formula; symmetry; theory; result
Ca₂Y₃S₆; C2/m, no. 12; DFT (r2SCAN); "bandwidth of hyperbolic dispersion 0.02 eV; mean ε2 over 800–2500 nm (interband only, no Drude term) 0.14"
BiNb2O6; C2/m; DFT (r2SCAN); size of the spin moment per niobium atom with spin-orbit interaction included 0.02 Bohr magnetons